First-principles data

r2SCAN on r2SCAN+rVV10 geometries run on hydroxylated m-HfO2(001) at a bridging OH coverage of 7.6 nm⁻², surface O atom (bonded to H and 2 Hf, and to Zn of the adsorbate; 0.2 Å above the adsorbate-free surface's top heavy atom) beside the adsorbed product of the step O-H* + ZnEt2 → O-ZnEt* + C2H6, θ = 0.95 nm⁻² (remark: the product may have lower forms) finished: initial-state Bader charge of O (no core hole) = -1.33 e, QTAIM charge of O in the presence of the core hole, including the hole's charge = -0.83 e
LAK on r2SCAN geometries run on heavily zinc-doped BAs (F-43m, 1.1×10²¹ dopant atoms/cm³ on 3.12% of the boron sites), non-SOC calculation, ordered array of neutral impurities, host at its undoped r2SCAN lattice constants (remark: not checked against measurements) finished: penetration of the Fermi level into the valence band of the impurity-free host with as many holes in a uniform negative background = 0.385 eV
HSE06 run on wurtzite ZnO [P63mc], Os on Zn's site, charge +3, spin 1/2, about Cs symmetry, nucleus: O with 1 Os at 1.85 Å and 3 Zn at 2.12 to 2.19 Å, 1.85 Å from the atom with the most spin, mean of 2 alike finished: isotropic ¹⁷O HFCC = -1.96 MHz, A_dip(¹⁷O) (A∥ = A_iso + 2A_dip) = -6.02 MHz, nuclear quadrupole coupling constant of ¹⁷O = 6.23 MHz, EFG asymmetry (Vxx − Vyy)/Vzz = 0.66, atomic spin population (Voronoi partitioning) = 0.022 electrons, site-projected net spin of p character (PAW sphere) = 0.008 electrons
HSE06 run on beta-Ga2O3 [C2/m], interstitial C, charge +1, spin 1/2, about C1 symmetry, nucleus: O with 1 C at 1.34 Å and 2 Ga at 1.93 to 2.05 Å, 1.34 Å from the atom with the most spin (remark: this charge is never the stable one) finished: isotropic ¹⁷O HFCC = -5.52 MHz, A_dip(¹⁷O) (A∥ = A_iso + 2A_dip) = -14.3 MHz, atomic spin population (Voronoi partitioning) = 0.077 electrons, net s-electron spin within the atom's projector augmented-wave sphere = 0.001 electrons, site-projected net spin of p character (PAW sphere) = 0.047 electrons
rev-vdW-DF2 run on Rh(hfac)(CO)2 adsorbed on Rh(111) precovered with 10.2 Si per nm², 1.57 nm² cell, hfac: hexafluoroacetylacetonate (remark: the surface itself rearranges) finished: shortest interfacial Rh–Si bond, adsorbate Rh to surface Si = 2.39 Å, shortest interfacial O–Si bond, adsorbate O to surface Si = 1.67 Å, shortest interfacial C–Si bond, adsorbate C to surface Si = 2.06 Å, largest Rh-C bond length inside the adsorbate = 1.95 Å, largest C-O bond length inside the adsorbate = 1.47 Å, Rh-O bond length of the adsorbed species = 2.22 Å
PBEsol on r2SCAN geometries run on IrAl [Pm-3m], Cd_Ir center (remark: not checked against measurements) finished: Cd impurity formation energy, referenced to bulk Cd and bulk Ir = 3.02 eV
PBEsol ΔSCF on r2SCAN+rVV10 geometries run on Ru(0001)-(2×2) with 0.25 ML of O in hcp sites, O atom (bonded to S) of intact adsorbed SO2, θ = 0.99 nm⁻² (remark: not checked against measurements) finished: BE(O 1s) + Φ(adsorbate-free surface) − BE(O 1s, O bonded to S in SO2 gas) = -4.43 eV
rev-vdW-DF2 on r2SCAN+rVV10 geometries run on one bromine atom on suspended defect-free monolayer 1H-WS2, at the transition state for permeation (remark: bonds of the sheet break open; new bonds form within the sheet) finished: M_tot (spin) = 1 Bohr magnetons
r2SCAN with HSE06 band edges run on zinc-blende CdS [F-43m], Pt on Cd's site finished: most positive stable charge = 1 e, q_min (lowest stable charge state) = -1 e
RPBE//rev-vdW-DF2 run on the reaction MoO2Br2* + SiCl3* → MoO2Br* + SiBrCl3* on Mo/Si-terminated tetragonal MoSi2(110) (remark: this method puts whole depositions too far uphill) finished: reaction energy E_rxn, non-interacting separate adsorbates = 0.43 eV
transition-state theory on r2SCAN+rVV10 run on Si0.5Ge0.5(100)-(2×1), with one H on each dimer atom, etch step (*Ge)SiF3 + HF(g) + H2O(g) → *GeH + H2O(g) + SiF4(g) (HF breaking the last Si-Ge back bond, with H2O as the proton's relay; once the site has reacted with 2 HF), at a site where one Si atom starts bonded to F at 1.58, F at 1.59, F at 1.59, Ge at 2.37 Å, 1.22 nm² cell (remark: this method missed its lab check on barriers; a lower path may exist; one random arrangement of the alloy) finished: log10 of the rate constant (s⁻¹) from the adsorbed state at 25 °C = -6.5, log10 of the rate constant (s⁻¹) from the adsorbed state at 250 °C = 0.8, log10 of the rate constant (s⁻¹) from the adsorbed state at 600 °C = 4.7
RPBE on rescaled r2SCAN geometries run on an extra Ar atom in amorphous Ti35Al15N50, in one cell, at the highest saddle of the easiest endless path, with nearby atoms Ti 2.32, N 2.44, Al 2.51, N 2.52, N 2.57, Ti 2.59, Al 2.61 Å away, without zero-point energy (remark: not checked against measurements; a site's energy may be too low, if the glass itself settled; a cell of the glass isn't fully settled; the settled glass's own saddles weren't calculated, which makes the barrier unsure; a most stable site has a host atom moved to another place, and a lower one may have been missed; an unconverged hop may be higher; for H in metallic glasses such barriers are mostly above the measured ones; a learned potential made the glass) finished: Ea for diffusion = 5.38 eV
harmonic transition-state theory on RPBE//rev-vdW-DF2 run on breakdown of CF3C(O)2CC(CF3)O already adsorbed on iridium (100) into CC(CF3)O* and CF3C(O)O* finished: log10 k_fwd (s⁻¹) at 200 °C = 10.4, log10 k_fwd (s⁻¹) at 300 °C = 10.9, log10 k_fwd (s⁻¹) at 400 °C = 11.3, base-10 logarithm of the per-site reverse rate constant in s⁻¹ at 300 °C and unit coverages = -2.5
ωB97M-V/C-PCM//B3LYP-D4 run on cleavage of the Si–C bond in Si(OH)3-CH3, a molecular model of low-k organosilicate glass, by the OH⁻ ion in water, 2 extra explicit H2O, [etchant] = 1 M, associative pathway (remark: this method missed its lab check; B3LYP-D4 and ωB97M-V disagree, so the saddle may be misplaced) finished: ΔG‡ at 25 °C (maximum rise in G from the reactants or any prior minimum) = 116.4 kJ mol⁻¹, base-10 logarithm of the per-bond Eyring rate in s⁻¹ at 25 °C and an etchant concentration of 1 mol L⁻¹ = -7.6
r2SCAN ΔSCF on r2SCAN+rVV10 geometries run on β-Si3N4(0001) (6.0 NH2/nm², 6.0 NH/nm²), V atom (in C6H14O3V; bonded to 3 O, and to N of the surface) of the adsorbed product of the step N-H* + VO(OiPr)3 → N-VO(OiPr)2* + iPrOH, θ = 0.67 nm⁻² (remark: its lab check passed, but had no case like this; its calibration, in a metal, may not carry over; the product may have lower forms; less sure, as electrons probably drifted into a level that the hole pulls down; less sure for a transition metal in a compound) finished: EB(V 2p3/2) (adsorbate-free surface E_vac = 0, calibrated to one experimental line) = 520.42 eV
binary-encounter-Bethe (BEB) theory on G0W0 levels//ωB97X-D3(BJ) run on gaseous TeCl2, name: tellurium dichloride (remark: not checked against measurements) finished: total cross section for ionization by electron impact at 10 eV = 0.337 Å², total cross section for ionization by electron impact at 12 eV = 0.856 Å², total cross section for ionization by electron impact at 15 eV = 2.70 Å², total cross section for ionization by electron impact at 20 eV = 5.75 Å², total cross section for ionization by electron impact at 30 eV = 9.50 Å², total cross section for ionization by electron impact at 50 eV = 12.0 Å²
r2SCAN+rVV10 run on NaCl-type BaO with 2 Ca substituted for Ba per 16 formula units, one quasi-random cell, stress-free, space group Fmmm (remark: not checked against measurements; its symmetry isn't settled) finished: O character of the VBM = 0.86, Ba character of the VBM = 0.14, Ba weight at the conduction band minimum (CBM) = 0.89, Ca weight at the conduction band minimum (CBM) = 0.08
rev-vdW-DF2 run on Sb2Te3 [R-3m], tetradymite structure, in shear on (0001) along [2-1-10], other stresses relaxed (remark: not checked against measurements) finished: engineering shear strain γ at the ideal shear strength = 5.2 %
LC-ωPBE-D3(BJ)/SMD//B3LYP-D4 with no outer waters run on aqueous conversion of [ZnI2(H2O)2] (tetrahedral, singlet) to [ZnI2(H2O)4] (octahedral, singlet), atom balance closed with H2O(liq) (remark: not checked against measurements) finished: Gibbs energy change under standard-state conditions at 25 °C = 43.2 kJ mol⁻¹
optB88-vdW//rev-vdW-DF2 run on atomic H on Si-terminated PtSi(011) (b < a < c setting) with 5.7 F per nm² preadsorbed, slab cell with a surface area of 1.58 nm² (remark: the same calculation in rev-vdW-DF2 missed its lab check on clean surfaces; the surface itself rearranges; the layer rearranges into a lower form than its reference; an adsorbed state may be short-lived) finished: formation energy w.r.t. H2 gas = 0.09 eV, ΔΔE_ads vs. clean surface (positive = weaker binding) = 0.73 eV
rev-vdW-DF2 run on dissociation of adsorbed CoH(PF3)4 into adsorbed CoH(PF3)3 and PF3 on the Si-terminated CoSi2(111) surface precovered with 16.1 silicon atoms per nm², slab cell with a surface area of 1.49 nm² (remark: this method missed its lab check on clean surfaces' barriers; the barrier may be too high, as the path starts above the reactants' lowest state; the saddle is mainly another motion than the bond's breaking) finished: ETS − EIS, with the adsorbed reactant as initial state = 0.95 eV, ETS − E(gas-phase reactant) = 0.42 eV, change in apparent activation energy relative to the clean surface, both measured from the gas phase = -0.66 eV
rev-vdW-DF2 on r2SCAN+rVV10 geometries run on one H atom on free-standing monolayer h-BN, Stone–Wales defected, incident from the upper side and resting where it lands, relaxed defect with inequivalent faces (remark: the atom heals the defect) finished: M_tot (spin) = 1 Bohr magnetons
r²SCAN run on Mo3Si [Pm-3n], vacancy-mediated gallium diffusion, occupying the Mo lattice site, associated with a missing Mo atom finished: Q_Bader(Ga), lowest-energy state = 0.19 e, magnetic moment of Ga in the lowest-energy state = 0 Bohr magnetons, ground-state relaxation volume = -5.1 Å³, d_min(Ga-Si) in the lowest-energy configuration = 2.62 Å, d_min(Ga-Mo) in the lowest-energy configuration = 2.79 Å
B3LYP-D4/C-PCM run on transition state in the aqueous oxidation of the Ge-H bond of GeH2(GeH3)-H (a cluster model of germanium) by H2O2 with HF, 3 further explicit waters, etchant at 1 mol/L, its parts already together, one-step oxidation; at this point: Ge-O forms, H-O forms, Ge-H breaks, O-O breaks and H transfer finished: Ge-H bond distance (bond to the leaving group) = 1.644 Å, imaginary frequency magnitude = 980 cm^-1, length of the forming Ge–O bond = 2.989 Å, angle between the forming bond and the leaving-group bond = 8 degrees